First-principles data

Within r²SCAN, normal O site near the interface of an amorphous SiO2 film on amorphous InGaZnO4 (model 2) (3.0 Å into the amorphous SiO2 from interface 2, total charge +1, reaction: O-H → H on another O, sought towards the channel's middle) (remark: one path at one site in one model; not checked against measurements) is found to have a barrier for the forward reaction of 0.17 eV, an energy of the transition state relative to the final state of 0.11 eV and a ΔE_rxn of 0.06 eV. Within r2SCAN+rVV10, Ir_6/RuAl(110) (clean surface) (no reaction with the surface) (remark: this method missed its lab check; a larger cell may hold a lower, longer shape; the slab's magnetism may be an artefact) is found to have an energy of the heaped or upright form less the flat-lying form of 1.29 eV.